Simulation summary

Ruddlesden–Popper Sr3Ti2O7 (I4/mmm), Mg substituting for Ti, 1 in 8 by optB88-vdW (remark: doubtful: it includes the strain energy of another functional's geometry) -> energy of substitution 6.14 eV
Ga6Cu4Y (#187), Al_Ga center (12-fold site), 1 out of 18 by DFT (r2SCAN) -> energy of substitution -0.15 eV
Sc6Ge2PTe3 (#12) by PET-OMAD-S (machine-learned potential) -> bulk modulus 75 GPa
(11-20) ZrHf2N2 surface (#160), 9.6 Å slab by hybrid DFT (HSE06) -> density of states within about 0.2 eV of the Fermi energy 0.398 states/eV per atom
Pt7Rh2La3 (#12), V_Pt⁰ center (6-fold site), 36-atom supercell, referenced to the pure elements by DFT (PBEsol) -> formation energy 2.21 eV
AlCu4Au5 (#123), V_Cu⁰ center (next to 8 Au and 6 Cu), calculated in a cell of 40 atoms by DFT (PBEsol) -> density of states within about 0.4 eV of the Fermi energy 0.296 states/eV per atom
YScPd (Pnma), (001) surface, 8.3 Å film by DFT (r2SCAN) -> work function Φ 2.82 eV
MgAu3Cu (C2/c) by DFT (PBEsol) -> density of states within about 0.4 eV of the Fermi energy 0.295 states/eV per atom
Nb4TaHfN6 (#187), Bi_Nb center (site 1 of 2), 25% Bi substitution by r2SCAN+rVV10 -> density of states within about 0.4 eV of the Fermi energy 0.255 states/eV per atom
ordered W0.2Mo0.8S0.8Se1.2 (#8), two-dimensional crystal, thickness 1 layer by DFT (r2SCAN) (remark: doubtful: it includes the strain energy of another functional's geometry) -> ΔHf -0.81 eV/atom
(100) AlAg4 surface (#87), 9.5 Å slab by DFT (r2SCAN) (remark: doubtful) -> density of states within about 0.2 eV of the Fermi energy 0.311 states/eV per atom
(101) TaAgO3 surface (#127), 4.8 Å slab by hybrid DFT (HSE06) (remark: doubtful: the cells may differ in a second way, such as a distortion that only some of them made, so their differences needn't come from the stated change) -> CBM depth below vacuum 3.34 eV
Nb2TiSnS8, V_S⁰ center (site 6 of 8) in a sheet, calculated in a cell of 36 atoms by DFT (PBEsol) -> density of states within about 0.4 eV of the Fermi energy 0.312 states/eV per atom
In2Ni6N (#225) by MACE-MPA-0 (machine-learned potential) -> polycrystalline longitudinal sound velocity 4.973 km s⁻¹, transverse elastic wave velocity in the polycrystal 2.468 km s⁻¹, Debye temperature (elastic) 357.6 K
ordered TiTaGe1.5Si2.5 (#5), V_Si⁰ center (next to 1 Ge, 4 Si, 3 Ta and 2 Ti), 24-atom supercell, referenced to the pure elements by WC (remark: doubtful: it includes the strain energy of another functional's geometry) -> formation energy 2.29 eV
(110) Sn4Au5Cu surface (#79), 5.9 Å slab by hybrid DFT (HSE06) -> work function Φ 4.33 eV
NaHS (#160) by PET-MAD-S 1.6 (machine-learned potential) -> ΔHf -0.81 eV/atom; vs experimental value: NaHS (R-3m): formation enthalpy -56.5 kcal/mol (298 K)
NiCoIr2 (#119) by hybrid DFT (HSE06) (remark: doubtful: it includes the strain energy of another functional's geometry) -> ΔHf 0.28 eV/atom
Sc3CoAl5 (Amm2) by DFT (r2SCAN) -> cell length a 4.241 angstrom, unit cell dimension b 11.82 angstrom, c-axis length 6.305 angstrom
(11-20) AgF2H surface (#166), 7.4 Å slab by HSE06@PBE -> ionization potential 7.74 eV
Ti2Ta2NbRu5 (P4/mmm) by r2SCAN+SOC -> V/N 15.3 Å^3/atom
PdNi5 (P-3m1) by hybrid DFT (HSE06) (remark: doubtful) -> ΔHf -0.13 eV/atom
TaW2S6 (Cm), sheet, 1 layer by HSE06+D3(BJ) -> density of states within about 0.2 eV of the Fermi energy 0.217 states/eV per atom
AgAuMg2Ba (#107) by DFT (r2SCAN) -> density of states within about 0.2 eV of the Fermi energy 0.478 states/eV per atom
(10-11) RaAs2O6 surface (#162), 13.9 Å slab by DFT (r2SCAN) -> CBM depth below vacuum 3.08 eV
Ni2Pt (#63) by DFT (r2SCAN) -> cell length a 3.614 angstrom, unit cell dimension b 11.03 angstrom, c-axis length 3.702 angstrom, D_calc 14.07 g/cc, mean nearest-neighbour distance 2.536 angstrom, min. internuclear distance 2.532 angstrom
(001) CuZrGe surface (#62), 14.6 Å slab by r2SCAN+SOC -> work function Φ 3.43 eV
(001) AuSr2 surface (#58), 11.2 Å slab by r2SCAN+SOC -> density of states within about 0.2 eV of the Fermi energy 0.610 states/eV per atom
LaZn2GaAl (Imm2) by DFT (PBEsol) -> ΔHf -0.49 eV/atom
(110) Zn2AgY3 surface (#123), 10.0 Å slab by rMS-RPBEl -> density of states within about 0.2 eV of the Fermi energy 0.957 states/eV per atom
(010) Ga4N2PAs surface (#8), 8.8 Å slab by r2SCAN+D4 -> ionization potential 5.05 eV
Ti7C2N5 (#12) by DFT (r2SCAN) -> ΔHf -1.73 eV/atom